DFT results

NaCdAsO$_{4}$ in I-4, lattice fixed to that of NaZnAsO$_{4}$
functional: r2SCAN
calculated smallest direct gap: 3.450 eV

HfPtSi in F-43m, under 5 GPa pressure
functional: HSE06
calculated smallest direct gap: 2.762 eV